Computed values

r²SCAN run on Co8Si (I4/mmm), Zn substituting for Co (next to 11 Co and 1 Si), 1 in 24 finished: unit-cell edge length a = 7.488 angstrom, unit-cell edge length c = 3.515 angstrom, ⟨d⟩ from the doped site to its 12 NNs = 2.518 angstrom, volume change per atom = 0.730 %
r²SCAN run on monoclinic Ga4BaO7 (C2/c, no. 15) finished: unit-cell edge length a = 13.66 angstrom, b = 9.410 angstrom, unit-cell edge length c = 5.786 angstrom, ∠(a, c) of the conventional cell = 104.6 degrees
r²SCAN run on famatinite Cu3SbS4 (I-42m, no. 121), Ag-on-Sb substitution, 1 of 4 replaced finished: unit-cell edge length a = 5.355 angstrom, unit-cell edge length c = 10.69 angstrom, ⟨d⟩ from the doped site to its 4 NNs = 2.443 angstrom, volume change per atom = -1.063 %
r²SCAN run on rock salt YS (Fm-3m, no. 225), Cl-on-S substitution, 1 of 16 replaced finished: unit-cell edge length a = 5.530 angstrom, ⟨d⟩ from the doped site to its 6 NNs = 2.904 angstrom, volume change per atom = 0.286 %